Calculated properties

Crystal & Space group & System & Theory & Pt displacement from the ideal lattice site [Å] \\
\hline
wurtzite AlN & P6$_3$mc, hexagonal & platinum substituting for aluminum, q = +1, 2 unpaired spins & DFT (r2SCAN) & 0.15 \\